DFT results

Q: What does r2SCAN give for Nb1 O5 Ta1 [Pmc2$_1$, #26]?
A: The ΔH$_f$ is -3.00 eV/atom.